First-principles data

TiO2 in the rutile structure with Al on 2 of the Ti sites and 1 O site left vacant in 16 formula units, lowest-energy config. found, (110) film strained to match SnO2, s.g. P1, ideal rutile axes a ≤ b, monodomain, 0 K, const. strain by PBEsol (remark: the same calculation in r2SCAN+rVV10 missed its lab check; the rutile cell can't hold a distortion that may lower it; for one orientation of the dopants; the cell is polar, so this may be a frozen ferroelectric's response; undoped rutile TiO2 comes out much too soft) -> mean static permittivity 55.0, static permittivity normal to the film 37.4, static permittivity along a 39.1, static permittivity along b 42.3, static permittivity along c 83.5
charge-compensated Er-doped tetragonal HfO2 (P42/nmc) with Er on 6.25% of cation sites and vacancies on 1.56% of O sites, polar-phase (111) in-plane lattice, ε_∥ = +2%, this phase in its lowest-energy epitaxial orientation, single quasirandom Hf30Er2O63 supercell by LDA (remark: the same calculation in r2SCAN+rVV10 missed its lab check; the tetragonal cell is distorted, and is tetragonal only on average) -> mean static permittivity (at fixed strain) 26.7, static permittivity normal to the film (at fixed strain, with its fourfold axis at about 55° to the film's normal) 23.4, lowest principal static permittivity (at fixed strain) 19.9, middle principal static permittivity (at fixed strain) 27.3, highest principal static permittivity (at fixed strain) 32.8
Lu/Ta co-doped tetragonal HfO2 (P42/nmc) with 3.12% Lu and 3.12% Ta on the cation sites, zero stress, one Hf30LuTaO64 special quasirandom structure (SQS) by HSE06 (remark: the same calculation in r2SCAN+rVV10 missed its lab check; the tetragonal cell is distorted, and is tetragonal only on average; the cell is held, and may deform if free; functionals disagree widely) -> mean static permittivity (at fixed strain) 32.0, lowest principal static permittivity (at fixed strain) 18.9, middle principal static permittivity (at fixed strain) 31.7, highest principal static permittivity (at fixed strain) 45.4
monoclinic (P21/c) Hf0.5Zr0.5O2 with Si on 6.25% of the cation sites, clamped to the polar phase's (001) plane at -2% biaxial strain, in its own lowest orientation, one quasi-random Hf15Zr15Si2O64 cell by LDA (remark: not checked against measurements; the monoclinic phase is strongly distorted) -> mean static permittivity (at fixed strain) 18.4, static permittivity normal to the film (at fixed strain, with its long axis along the film's normal and its twofold axis in the film's plane) 16.8, mean optical permittivity 5.05, lowest principal static permittivity (at fixed strain) 16.3, middle principal static permittivity (at fixed strain) 17.4, highest principal static permittivity (at fixed strain) 21.4
TiO2 (anatase, 8 f.u.) with 2 of the Ti sites occupied by Ga and 1 of the O sites vacant, stress-free C2/m cell, most stable atomic arrangement found, axes from the ideal anatase lattice (a ≤ b), evaluated for a single domain at 0 K with strain clamped by PBEsol (remark: the same calculation in r2SCAN+rVV10 missed its lab check; the anatase cell is probably only metastable) -> mean static permittivity 26.5, static permittivity along a 24.1, static permittivity along b 37.1, static permittivity along c 18.5
La/Mo co-doped tetragonal HfO2 (P42/nmc) with 6.25% La and 3.12% Mo on the cation sites, zero stress, one Hf29La2MoO64 special quasirandom structure (SQS) by r²SCAN (remark: the same calculation in r2SCAN+rVV10 missed its lab check; the tetragonal cell is distorted, and is tetragonal only on average) -> mean static permittivity (at fixed strain) 37.1, lowest principal static permittivity (at fixed strain) 22.6, middle principal static permittivity (at fixed strain) 40.1, highest principal static permittivity (at fixed strain) 48.6
monoclinic (P21/c) HfO2 with Al on 6.25% of the cation sites, Sc on 6.25% of the cation sites and compensating vacancies on 3.12% of the O sites, stress-free, one quasi-random Hf28Al2Sc2O62 cell by r2SCAN+rVV10 -> mean static permittivity (at fixed strain) 17.4, lowest principal static permittivity (at fixed strain) 14.8, middle principal static permittivity (at fixed strain) 17.9, highest principal static permittivity (at fixed strain) 19.4
charge-compensated Gd-doped tetragonal ZrO2 (P42/nmc) with Gd on 6.25% of cation sites and vacancies on 1.56% of O sites, polar-phase (001) in-plane lattice, ε_∥ = +2%, this phase in its lowest-energy epitaxial orientation, single quasirandom Zr30Gd2O63 supercell by r²SCAN (remark: the same calculation in r2SCAN+rVV10 missed its lab check; the tetragonal cell is distorted, and is tetragonal only on average; functionals disagree widely) -> mean static permittivity (at fixed strain) 32.3, static permittivity normal to the film (at fixed strain, with its fourfold axis in the film's plane) 32.6, lowest principal static permittivity (at fixed strain) 18.6, middle principal static permittivity (at fixed strain) 31.6, highest principal static permittivity (at fixed strain) 46.7